Computed values

Crystal, Space group, Case, Theory, Remark, Result
HfTaTe4, -, "sheet, +1% biaxial strain in its plane", DFT-PBEsol, -, DOS near EF (about ±0.2 eV) 0.502 states/eV per atom
Fe3PbSn, "R-3m, no. 166", under +5.4% shear between [0001] and [1-100], DFT-PBE, -, DOS near EF (about ±0.2 eV) 0.588 states/eV per atom; maximum local spin moment 2.258 μ_B; energy difference ΔE with respect to the unstrained lattice 7.030 meV/atom; shear stress 2.344 GPa
YPd2B2C (yttrium palladium borocarbide), "I4/mmm, no. 139", -, DFT-PBE, -, DOS near EF (about ±0.2 eV) 0.465 states/eV per atom
NaCl-type lanthanum monoselenide, -, -, MS2, -, DOS near EF (about ±0.2 eV) 0.571 states/eV per atom; average electron speed at the Fermi level 7.244 10⁵ m/s
Hg2Th, "P63/mmc, no. 194", biaxially strained by -3.6% in the (10-10) plane, LAK, -, DOS near EF (about ±0.2 eV) 0.395 states/eV per atom
NiPdSn8, C222, -, WC, "doubtful: the k-mesh, or the interpolation on it, may be too coarse", DOS near EF (about ±0.2 eV) 0.342 states/eV per atom
FeB-type NiY, -, biaxially strained by -1.6% in the (001) plane, DFT-PBEsol, -, DOS near EF (about ±0.2 eV) 0.741 states/eV per atom; energy difference ΔE with respect to the unstrained lattice 3.502 meV/atom; half-trace of the in-plane stress tensor (compression negative) -1.709 GPa
Si2TiZr, "Pmn21, no. 31", biaxially strained by -1.6% in the (001) plane, DFT-PBEsol, -, DOS near EF (about ±0.2 eV) 0.309 states/eV per atom
Cu3Au-type Ni3Pt, -, -, DFT-PBEsol, -, DOS near EF (about ±0.2 eV) 1.666 states/eV per atom; average electron speed at the Fermi level 2.510 10⁵ m/s; near-EF spin polarization -66.16 %; maximum local spin moment 0.730 μ_B
rutile-type tungsten dioxide, -, -, LAK, -, DOS near EF (about ±0.2 eV) 0.223 states/eV per atom
Ta2ZnGe, Pmmm, -, SCAN, -, DOS near EF (about ±0.2 eV) 0.457 states/eV per atom; average electron speed at the Fermi level 5.410 10⁵ m/s
GeSi3TaW, "Amm2, no. 38", -, PW91, -, DOS near EF (about ±0.2 eV) 0.254 states/eV per atom
Mo2TaW, "P2/m, no. 10", biaxially strained by -2% in the (001) plane, SCAN, -, DOS near EF (about ±0.2 eV) 0.405 states/eV per atom; average electron speed at the Fermi level 7.761 10⁵ m/s
GePb2Si, "C2/m, no. 12", lattice parameters set to Sn2GeSi values, WC, -, DOS near EF (about ±0.2 eV) 0.217 states/eV per atom
Ge5Pb3, "P3m1, no. 156", -, RPBE, -, DOS near EF (about ±0.2 eV) 0.325 states/eV per atom
Ge2Si2Ti3Zr, "Pm, no. 6", "-1.5% equibiaxial strain in (001), other strain components zero", DFT-r2SCAN, -, DOS near EF (about ±0.2 eV) 0.348 states/eV per atom; energy difference ΔE with respect to the unstrained lattice 8.419 meV/atom; half-trace of the in-plane stress tensor (compression negative) -5.566 GPa